When In₂Rh₄CaBa [P2/m] is calculated with mBEEF (remark: doubtful: it includes the strain energy of another functional's geometry), the BaRh₂In–CaRh₂In mixing energy (R-3m endmembers as reference) is 10.57 meV/atom.

When neutral interstitial O in double perovskite RuGdSr₂O₆ (simulation box of 40 atoms) is calculated with MS1 (remark: not the ground state; doubtful), the net spin magnetisation per cell is 26 μB and the largest local magnetic moment (spin contribution) is 6.825 μB.

When a neutral Cs vacancy in Cs2UBr6 [Fm-3m] (36-atom cell) is calculated with PBEsol0 (remark: doubtful), the computed largest spacing between adjacent energy levels near the Fermi level is 1.724 eV.

We ran HSE06+D3 on a 2D form of Sn₃ZrSe₈ [P2/m] (2-layer) and found that its average nearest-neighbor distance ⟨d_NN⟩ is 2.689 angstrom, its thickness d from the bottommost to the topmost atom is 9.572 angstrom and its mean layer spacing is 6.397 angstrom.

We ran mBEEF on a neutral Mg-on-Al antisite in Mg3AlB8 [P6/mmm] (48-atom cell, from the pure elements) and found that its formation enthalpy is 0.02 eV.

We ran WC on Al substituting for Ge in K2Cu2GeS4 [P2/c] (1 in 4) and found that its net spin magnetisation per cell is 1 μB and its largest local magnetic moment (spin contribution) is 0.081 μB.

We ran HSE06 on Pb2CdSTe2 [P-3m1] and found that its computed energy band gap is 0.74 eV.

We ran r2SCAN on Ba2GaAsP [Pmmn] and found that its volume per atom is 31.1 A^3/atom.

When FeNbScSiGe [Cm] is calculated with r2SCAN+rVV10, the DOS near E_F (about ±0.4 eV) is 0.688 states/eV per atom and the ScNbFeSi₂–ScNbFeGe₂ mixing energy (C2/m endmembers as reference) is 3.355 meV/atom.

We ran r2SCAN+SOC on a Ga substitutional on Al (13-fold site) in Al₁₆Pt₇Ti₆ [Fm-3m] (1-in-16 replacement) and found that its DOS near E_F (about ±0.4 eV) is 0.284 states/eV per atom.

We ran r2SCAN+D3(BJ)-ATM+SOC on a 2D form of RhAg₂Cl₆ [R-3] (1 layer thick) and found that its enthalpy of formation is -0.68 eV/atom.

When a neutral Se-on-Sn antisite (next to 5 S and 1 Se) in a sheet of Sn3S4Se2 (27-atom cell, from the pure elements) is calculated with PET-MAD-S 1.6+D3(BJ) (machine-learned potential), the formation enthalpy is 2.54 eV.